Simulation summary

Within LAK on r2SCAN geometries, a Zn atom (bonded to 4 O; 2.91 Å from the defect) at an O vacancy holding two H (charge 0; as two H on metals; the missing O was bonded to 2 In and 2 Zn; nearest metals Zn at 2.1 Å, Zn at 2.1 Å, In at 2.2 Å, In at 2.8 Å and Zn at 3.2 Å) in a-InZnO (In:Zn = 1:5) (remark: such values missed their lab check; a learned potential made the glass) is found to have a ⁶⁷Zn quadrupolar coupling constant C_Q of 15.3 MHz.
A Zn atom (neighbours O at 1.91, 1.99 and 2.11 Å; H at 1.63 Å; nearest metal Zn at 2.67 Å; 1.63 Å from the defect) at an O vacancy holding one H (charge +1; as H on metal; the missing O was bonded to 1 In and 3 Zn; nearest metals Zn at 1.9 Å, Zn at 1.9 Å, In at 2.4 Å, Zn at 2.8 Å and In at 3.0 Å) in a-InZnO (In:Zn = 1:2) was studied in LAK on r2SCAN geometries (remark: such values missed their lab check; a learned potential made the glass; includes a lasting rearrangement of the glass), where its ⁶⁷Zn quadrupolar coupling constant C_Q equals 22.0 MHz and its asymmetry parameter η of the electric field gradient tensor equals 0.60.
A Zn atom (bonded to 5 O at 1.92 to 2.35 Å) in amorphous In-Ga-Zn oxide (In:Ga:Zn = 5:1:3) (defect-free, quenched sample 5) was studied in HSE06 on r2SCAN geometries (remark: such values missed their lab check; a learned potential made the glass), where its ⁶⁷Zn quadrupolar coupling constant C_Q equals -18.1 MHz.
A Zn atom (bonded to 4 O and 1 H; to 4 O without the defect; 1.78 Å from the defect) at an O vacancy holding one H (charge +1; as H on metal; the missing O was bonded to 1 In and 3 Zn; nearest metals Zn at 1.8 Å, Zn at 2.0 Å, In at 2.4 Å, Zn at 2.5 Å and Zn at 3.0 Å) in amorphous In-Zn oxide (In:Zn = 1:3) was studied in LAK on r2SCAN geometries (remark: such values missed their lab check; a learned potential made the glass), where its ⁶⁷Zn quadrupolar coupling constant C_Q equals -10.8 MHz.
A Zn atom (bonded to 3 O at 1.88 to 1.98 Å) in amorphous In-Ga-Zn oxide (In:Ga:Zn = 4:1:1) (defect-free, quenched sample 7) was studied in r2SCAN meta-GGA (remark: such values missed their lab check; a learned potential made the glass), where its ⁶⁷Zn quadrupolar coupling constant C_Q equals 46.0 MHz and its asymmetry parameter η of the electric field gradient tensor equals 0.36.
Within LAK on r2SCAN geometries, a Zn atom (bonded to 5 O; to 4 O without the defect; 2.45 Å from the defect) at interstitial H (charge -1; as a hydroxyl; nearest metals Zn at 2.4 Å, Zn at 2.4 Å, Ga at 2.6 Å, In at 2.7 Å and Ga at 3.0 Å) in amorphous oxide with a metal composition of In:Ga:Zn = 1:3:6 (remark: such values missed their lab check; a learned potential made the glass; metals trap two of the electrons, and in HSE06 such forms are almost never as stable as charge +1; includes a lasting rearrangement of the glass) is found to have a ⁶⁷Zn quadrupolar coupling constant C_Q of 23.7 MHz.
A Zn atom (bonded to 3 O; to 4 O without the defect; 1.61 Å from the defect) at an O vacancy (charge 0; the missing O was bonded to 4 Zn; nearest metals Zn at 1.6 Å, Zn at 1.7 Å, Zn at 1.7 Å, Zn at 2.0 Å and Zn at 3.1 Å) in a-GaZnO (Ga:Zn = 1:5) was studied in r2SCAN meta-GGA (remark: such values missed their lab check; a learned potential made the glass), where its ⁶⁷Zn quadrupolar coupling constant C_Q equals 28.2 MHz and its asymmetry parameter η of the electric field gradient tensor equals 0.19.
Within r2SCAN meta-GGA, a Zn atom (neighbours O at 1.87, 1.96, 2.05 and 2.07 Å; nearest metal Ga at 2.89 Å; 2.5 Å from the defect) at interstitial H (charge +1; as a hydroxyl; nearest metals Zn at 2.5 Å, Zn at 2.5 Å, Zn at 2.5 Å, Zn at 2.8 Å and Zn at 2.8 Å) in a-GaZnO (Ga:Zn = 1:2) (remark: such values missed their lab check; a learned potential made the glass) is found to have a ⁶⁷Zn quadrupolar coupling constant C_Q of -28.8 MHz and an asymmetry parameter η of the electric field gradient tensor of 0.04.
A Zn atom (bonded to 4 O at 1.92 to 2.19 Å) in amorphous In-Zn oxide (In:Zn = 5:1) (defect-free, quenched sample 4) was studied in r2SCAN meta-GGA (remark: such values missed their lab check; a learned potential made the glass), where its ⁶⁷Zn quadrupolar coupling constant C_Q equals 40.0 MHz and its asymmetry parameter η of the electric field gradient tensor equals 0.58.
Within r2SCAN meta-GGA, a Zn atom (bonded to 4 O at 1.93 to 2.06 Å) in a-GaZnO (Ga:Zn = 1:1) (defect-free, melt-quenched sample 6) (remark: such values missed their lab check; a learned potential made the glass) is found to have a ⁶⁷Zn quadrupolar coupling constant C_Q of -17.6 MHz and an asymmetry parameter η of the electric field gradient tensor of 0.89.
Within r2SCAN meta-GGA, a Zn atom (bonded to 4 O; 3.36 Å from the defect) at an O vacancy (charge 0; the missing O was bonded to 1 Ga and 2 Zn; nearest metals Ga at 1.5 Å, Zn at 1.7 Å, Zn at 2.2 Å, Zn at 3.1 Å and Zn at 3.2 Å) in amorphous oxide with a metal composition of In:Ga:Zn = 1:1:4 (remark: such values missed their lab check; a learned potential made the glass) is found to have a ⁶⁷Zn quadrupolar coupling constant C_Q of 13.0 MHz and an asymmetry parameter η of the electric field gradient tensor of 0.89.
Within HSE06 on r2SCAN geometries, a Zn atom (bonded to 4 O; 2.67 Å from the defect) at interstitial H (charge -1; as H on metal; nearest metals Ga at 1.7 Å, Zn at 1.7 Å, Zn at 2.7 Å, Ga at 3.3 Å and Ga at 3.3 Å) in am-InGaZnO4 (remark: such values missed their lab check; a learned potential made the glass; usually not the lowest form at this charge; includes a lasting rearrangement of the glass) is found to have a ⁶⁷Zn quadrupolar coupling constant C_Q of -20.5 MHz.
Within HSE06 on r2SCAN geometries, a Zn atom (neighbours O at 1.92, 1.97, 1.97 and 2.04 Å; nearest metal Zn at 2.67 Å; 3.81 Å from the defect) at interstitial H (charge +1; as a hydroxyl; nearest metals Ga at 2.4 Å, In at 2.6 Å, Zn at 2.9 Å, In at 3.1 Å and In at 3.2 Å) in amorphous In-Ga-Zn oxide (In:Ga:Zn = 5:1:6) (remark: such values missed their lab check; a learned potential made the glass) is found to have a ⁶⁷Zn quadrupolar coupling constant C_Q of 22.8 MHz and an asymmetry parameter η of the electric field gradient tensor of 0.75.
A Zn atom (bonded to 5 O at 1.97 to 2.19 Å) in amorphous In-Ga-Zn oxide (In:Ga:Zn = 1:2:1) (defect-free, quenched sample 5) was studied in HSE06 on r2SCAN geometries (remark: such values missed their lab check; a learned potential made the glass), where its ⁶⁷Zn quadrupolar coupling constant C_Q equals 14.2 MHz.
A Zn atom (bonded to 6 O; 4.00 Å from the defect) at interstitial H (charge -1; as H on metal; nearest metals Ga at 1.6 Å, Zn at 1.9 Å, Ga at 3.0 Å, Ga at 3.3 Å and Ga at 3.6 Å) in a-GaZnO (Ga:Zn = 2:1) was studied in r2SCAN meta-GGA (remark: such values missed their lab check; a learned potential made the glass; usually not the lowest form at this charge; includes a lasting rearrangement of the glass), where its ⁶⁷Zn quadrupolar coupling constant C_Q equals -23.3 MHz and its asymmetry parameter η of the electric field gradient tensor equals 0.33.
A Zn atom (neighbours O at 1.90, 1.92 and 1.94 Å; nearest metal Zn at 2.77 Å; 2.52 Å from the defect) at an O vacancy (charge +2; the missing O was bonded to 2 In and 1 Zn; nearest metals In at 2.2 Å, In at 2.3 Å, Zn at 2.5 Å, Zn at 2.9 Å and Ga at 3.5 Å) in amorphous oxide with a metal composition of In:Ga:Zn = 2:1:2 was studied in r2SCAN meta-GGA (remark: such values missed their lab check; a learned potential made the glass), where its ⁶⁷Zn quadrupolar coupling constant C_Q equals 51.8 MHz and its asymmetry parameter η of the electric field gradient tensor equals 0.12.
Within r2SCAN meta-GGA, a Zn atom (bonded to 4 O at 1.90 to 2.03 Å) in amorphous In-Ga-Zn oxide (In:Ga:Zn = 2:1:3) (defect-free, quenched sample 5) (remark: such values missed their lab check; a learned potential made the glass) is found to have a ⁶⁷Zn quadrupolar coupling constant C_Q of 12.4 MHz and an asymmetry parameter η of the electric field gradient tensor of 0.88.
Within LAK on r2SCAN geometries, a Zn atom (bonded to 4 O; 2.35 Å from the defect) at an O vacancy with one H 3.1 Å away (charge -1; as H on metal; the missing O was bonded to 1 In, 1 Ga and 2 Zn; the metals nearest to the vacant site are In at 1.7 Å, In at 2.1 Å, Zn at 2.2 Å, Ga at 2.7 Å and Zn at 3.2 Å) in amorphous In-Ga-Zn oxide (In:Ga:Zn = 1:1:2) (remark: such values missed their lab check; a learned potential made the glass; metals trap two of the electrons, and in HSE06 such forms are almost never as stable as charge +1; includes a lasting rearrangement of the glass) is found to have a ⁶⁷Zn quadrupolar coupling constant C_Q of 30.3 MHz.
Within LAK on r2SCAN geometries, a Zn atom (bonded to 4 O; 3.64 Å from the defect) at interstitial H (charge -1; as H on metal; nearest metals In at 1.9 Å, In at 2.0 Å, Zn at 2.5 Å, In at 3.0 Å and In at 3.6 Å) in amorphous In-Ga-Zn oxide (In:Ga:Zn = 10:1:1) (remark: such values missed their lab check; a learned potential made the glass; usually not the lowest form at this charge) is found to have a ⁶⁷Zn quadrupolar coupling constant C_Q of 22.0 MHz.
A Zn atom (bonded to 4 O; 3.97 Å from the defect) at an O vacancy holding two H (charge +2; as one H on metal and a hydroxyl; the missing O was bonded to 2 Ga and 1 Zn; nearest metals Ga at 1.8 Å, Ga at 2.1 Å, Zn at 2.5 Å, Ga at 2.9 Å and Ga at 3.1 Å) in amorphous Ga-Zn oxide (Ga:Zn = 5:1) was studied in LAK on r2SCAN geometries (remark: such values missed their lab check; a learned potential made the glass; the sign means little, as η is near 1), where its ⁶⁷Zn quadrupolar coupling constant C_Q equals -28.3 MHz.
Within HSE06 on r2SCAN geometries, a Zn atom (bonded to 6 O; 3.61 Å from the defect) at an O vacancy (charge 0; the missing O was bonded to 1 In and 2 Ga; nearest metals Ga at 1.1 Å, Ga at 1.7 Å, In at 2.6 Å, In at 3.0 Å and Zn at 3.3 Å) in amorphous oxide with a metal composition of In:Ga:Zn = 2:1:1 (remark: such values missed their lab check; a learned potential made the glass) is found to have a ⁶⁷Zn quadrupolar coupling constant C_Q of 11.4 MHz.
A Zn atom (bonded to 4 O at 1.89 to 2.00 Å) in a-InZnO (In:Zn = 2:1) (defect-free, melt-quenched sample 7) was studied in r2SCAN meta-GGA (remark: such values missed their lab check; a learned potential made the glass), where its ⁶⁷Zn quadrupolar coupling constant C_Q equals 21.2 MHz and its asymmetry parameter η of the electric field gradient tensor equals 0.76.
A Zn atom (bonded to 5 O at 1.94 to 2.22 Å) in a-InZnO (In:Zn = 1:1) (defect-free, melt-quenched sample 7) was studied in HSE06 on r2SCAN geometries (remark: such values missed their lab check; a learned potential made the glass; the sign means little, as η is near 1), where its ⁶⁷Zn quadrupolar coupling constant C_Q equals -31.4 MHz.
A Zn atom (bonded to 4 O and 1 H; to 4 O without the defect; 2.05 Å from the defect) at an O vacancy holding one H (charge -1; as H on metal; the missing O was bonded to 1 In and 3 Zn; nearest metals Zn at 1.7 Å, Zn at 1.9 Å, In at 2.0 Å, Zn at 2.1 Å and Zn at 3.3 Å) in amorphous oxide with a metal composition of In:Ga:Zn = 3:1:2 was studied in r2SCAN meta-GGA (remark: such values missed their lab check; a learned potential made the glass; it may ionize in a larger cell; metals trap two of the electrons, and in HSE06 such forms are almost never as stable as charge +1), where its ⁶⁷Zn quadrupolar coupling constant C_Q equals 21.1 MHz and its asymmetry parameter η of the electric field gradient tensor equals 0.82.